{"formula": "Rb2ZnAsH", "sg": "P21/m", "xc": "DFT (LDA)", "remark": "doubtful: it includes the strain energy of another functional's geometry", "E_f [eV per atom]": -0.36}
{"formula": "Sc5ZrAu4", "sg": "#123", "xc": "SevenNet-l3i5 (machine-learned potential)", "E_f [eV per atom]": -0.65}
{"formula": "Y5ScIn2N2", "sg": "I4/mmm", "xc": "DFT (LDA)", "remark": "doubtful: it includes the strain energy of another functional's geometry", "E_f [eV per atom]": -1.33}
{"formula": "In5GeS4", "sg": "#87", "xc": "PET-OMat-S (machine-learned potential)", "E_f [eV per atom]": -0.35}
{"formula": "Cu4Ni", "sg": "#87", "xc": "MS-PBEl", "remark": "doubtful: it includes the strain energy of another functional's geometry", "E_f [eV per atom]": 0.02}
{"formula": "Y3Cu4Si2", "sg": "#12", "xc": "DFT-r2SCAN", "E_f [eV per atom]": -0.56}
{"formula": "Ti3SiC", "sg": "#62", "xc": "N12", "remark": "doubtful: it includes the strain energy of another functional's geometry", "E_f [eV per atom]": -0.93}
{"formula": "Pd2Te", "sg": "#139", "xc": "rev-vdW-DF2", "remark": "doubtful: it includes the strain energy of another functional's geometry", "E_f [eV per atom]": -0.24}
{"formula": "V5W3Pd4", "sg": "I4mm", "xc": "PET-OMat-S (machine-learned potential)", "E_f [eV per atom]": -0.04}
{"formula": "Sr4MgZnSb3As", "sg": "#8", "xc": "DFT-r2SCAN", "E_f [eV per atom]": -1.10}
{"formula": "monoclinic barium iridium trioxide", "sg": "#12", "xc": "vdW-DF-cx", "remark": "doubtful: it includes the strain energy of another functional's geometry", "E_f [eV per atom]": -1.91}
{"formula": "RbUAuTe3", "sg": "#63", "xc": "DFT-PBEsol", "E_f [eV per atom]": -0.62}